Formula, Case, Method, Remark, Lower limit of log10 of the uptake rate on Ru(0001) over that on chlorinated cristobalite (150 °C), Lower limit of log10 of the uptake rate on Ru(0001) over that on chlorinated cristobalite (250 °C), Lower limit of log10 of the uptake rate on Ru(0001) over that on chlorinated cristobalite (350 °C), Upper limit of log10 of the uptake rate on Ru(0001) over that on chlorinated cristobalite (150 °C), Upper limit of log10 of the uptake rate on Ru(0001) over that on chlorinated cristobalite (250 °C), Upper limit of log10 of the uptake rate on Ru(0001) over that on chlorinated cristobalite (350 °C)
bare Ru(0001) versus α-cristobalite SiO2(101) with 4.9 Cl per nm², "initial uptake of bis(cyclopentadienyl)ruthenium with no inhibitor, P_prec = 10 Pa", transition-state theory on r2SCAN+rVV10 (no better than guessing on published processes), "this method missed its lab check on sticking probabilities; first steps on ideal surfaces, not a film's selectivity; the limits are for a further step that takes 1 s or no time; this approach missed its lab check on selectivity; uptake on Ru(0001) may be too high", 69.9, 57.4, 49.0, 75.3, 64.1, 56.4